DFT results

We ran r²SCAN+rVV10 on a Ga atom (bonded to 3 Br, and to O of the surface) of intact adsorbed GaBr3 on α-cristobalite SiO2(101) slab with single (Q3) silanols at a coverage of 4.9 nm⁻² (adsorption density 0.61 nm⁻²) and found that its shortest Ga-Br bond distance is 2.27 angstrom, its largest bonded Ga–Br distance is 2.31 angstrom, its adsorbate–surface Ga–O bond length is 2.01 angstrom and its height h above the top non-H atom of the adsorbate-free slab is 1.9 angstrom.